Calculations on ScNiCuSn (F-43m, no. 216) with DFT (r2SCAN) yield a shear modulus of 50.0 GPa, a Young's modulus of 133 GPa, a Poisson ratio of 0.33, a density of 7.66 g/cm³, a hydrostatic bulk modulus of 127 GPa and a universal anisotropy index of 1.6.
Calculations on Zr12Zn3Al (P4/mmm, no. 123) with DFT (r2SCAN) yield a states at the Fermi level per eV per atom of its element (Zr 4d) of 0.95, a states at the Fermi level per eV per atom of its element (Zn 3d) of 0.016 and a states at the Fermi level per eV per atom of its element (Al 3p) of 0.14.